Calculated properties

According to r2SCAN, LaSc2LuO6 (space group P3m1) has a formation energy of -3.65 eV/atom.
At the PBEsol+D3(BJ) level, Au3SF2 (space group Immm) (remark: doubtful: it includes the strain energy of another functional's geometry) shows a formation energy of -0.25 eV/atom.
According to LDA, ordered AlP0.8Sb0.2 (space group Imm2) has a formation energy of -0.52 eV/atom.
At the r2SCAN level, Y3Lu5O4 (space group C2) shows a formation energy of -2.01 eV/atom.
At the TM level, Cu3Au-type VIr3 shows a formation energy of -0.49 eV/atom.
At the r2SCAN level, Ti2Pt3 (space group I4/mmm) shows a formation energy of -0.90 eV/atom.
At the PBEsol level, Ba2MgAu (space group Amm2) shows a formation energy of -0.36 eV/atom.
According to AM05, LiNiTe2 (space group R-3m) has a formation energy of -0.38 eV/atom.
According to HSE06, Pb2HgSnS4 (space group Pmm2) (remark: doubtful: it includes the strain energy of another functional's geometry) has a formation energy of -0.36 eV/atom.
According to AM05, CaRu2SiP (space group I4mm) has a formation energy of -0.86 eV/atom.
According to HSE06, W2V2SSe7 (space group P3m1) (remark: doubtful: it includes the strain energy of another functional's geometry) has a formation energy of -0.77 eV/atom.
According to HSE06, RbNa2BN2 (space group I4/mmm) has a formation energy of -0.53 eV/atom.